Simulation summary

According to a calculation of effective masses (r2SCAN on HSE06's structure, without spin-orbit coupling), TaSbO$_{5}$ (space group Cc, no. 9) has a splitting between the spin-up and spin-down conduction band minima of 0.00 eV, a CB to CB+1 separation ΔE at the CBM k-point of 0.63 eV, a smallest separation ΔE$_{min}$ to the next band for near-edge hole states of 0.10 eV, a hole effective mass in the lightest direction of 3.88 m_0, a hole effective mass in the heaviest direction of 17.5 m_0 and a magnitude of the exchange splitting of the valence band edge of 0.00 eV.

At the r2SCAN+rVV10 level, a (321) slab of ordered W$_{0.75}$Mo$_{0.25}$ (space group Pm$\bar{3}$n, no. 223) shows a surface energy of 4.01 J/m^2.

According to r2SCAN+rVV10, TiNb$_{3}$Te$_{3}$I$_{5}$ (space group Cm, no. 8) has a maximum local magnetic moment of 1.07 μB, a μ_0M_s of 0.00 T and a min(E$_{non}$-FM) − E$_{FM}$ of -28 meV per magnetic atom.

At the DFT-HSE06 level, Al$_{2}$GeO$_{5}$ (space group C2/c, no. 15) shows a theoretical minimum vertical gap between the valence and conduction bands of 6.28 eV, a theoretical E$_{g}$ (with SOC) of 6.26 eV, a crystal density of 4.78 g/cc and an E$_{compound}$ − E$_{competing}$ phases of 33 meV atom⁻¹.

At the DFT-r2SCAN level, Ta$_{9}$W intermetallic (space group R$\bar{3}$m, no. 166) shows a formation enthalpy of -0.02 eV atom⁻¹.

At the DFT-r2SCAN level, layered perovskite Ca$_{2}$Nb$_{2}$O$_{7}$ (space group P2$_{1}$, no. 4) shows a shear elastic modulus of 68 GPa and a modulus of elasticity in tension of 172 GPa.

According to DFT-PBEsol, Nb6NiAl (space group Pm-3) has a logarithmically averaged phonon energy ħω_log of 10.2 meV, a London penetration depth λ$_{L}$ in the clean limit of 110 nm, a superconducting coherence length in the clean limit of 2 nm, a Fermi-surface variation of the superconducting energy gap Δ of 40 % and a twice the first moment of the Eliashberg function α²F(ω) of 530 meV².

According to r2SCAN+rVV10, 3R-MoSe$_{2}$ (space group R3m, no. 160) has a crystal density of 6.81 g/cc, an E$_{compound}$ − E$_{competing}$ phases of -235 meV atom⁻¹ and a cohesive energy per atom of 4.56 eV atom⁻¹. Experiment gives MoSe2 (P63/mmc) a cohesive energy of 4.55 eV per atom (heats of formation). Experiment gives MoSe2 (hexagonal, P63/mmc) a density of 6.9806 g/cm³ (single crystal).